Formula  Space group  System  Theory  Remark  Result
As2Se3  C2/m  Mo on As's site, on the 4i site with 6 Se neighbours at a mean 2.68 Å  HSE06  this charge state isn't settled  shortest Mo–Se bond length, q = +3 2.30 angstrom; off-center distance of the Mo dopant, charge state +3 0.04 angstrom; shortest Mo–Se bond length, q = +1 2.57 angstrom; off-center distance of the Mo dopant, charge state +1 0.16 angstrom; shortest Mo–Se bond length, q = 0 2.60 angstrom; off-center distance of the Mo dopant, charge state 0 0.17 angstrom
alpha-germanium(II) selenide  Pnma  Mo$_{\mathrm{Ge}}$  r2SCAN+rVV10  this charge state isn't settled  shortest Mo–Se bond length, q = +1 2.56 angstrom; off-center distance of the Mo dopant, charge state +1 0.81 angstrom; shortest Mo–Se bond length, q = 0 2.55 angstrom; off-center distance of the Mo dopant, charge state 0 0.90 angstrom; shortest Mo–Ge bond length, q = -1 2.51 angstrom; off-center distance of the Mo dopant, charge state -1 0.93 angstrom